Computed values

Within r²SCAN+U, Li3MgNbO5 [Cm] is found to have a calculated least direct gap of 3.80 eV.